When an O atom (neighbours Ga at 1.96 Å (which has 6 O), In at 2.10 Å (6 O), In at 2.14 Å (5 O); 2.59 Å from the defect) at interstitial H (charge -1; as H on metal; nearest metals In at 1.8 Å, In at 1.8 Å, Ga at 2.7 Å, Ga at 3.1 Å and In at 3.2 Å) in amorphous form of InGaZnO4 is calculated with HSE06 on r2SCAN geometries (remark: such values missed their lab check; a learned potential made the glass; usually not the lowest form at this charge), the ¹⁷O quadrupole coupling constant (C_Q) is 5.36 MHz and the quadrupolar asymmetry parameter η_Q is 0.32.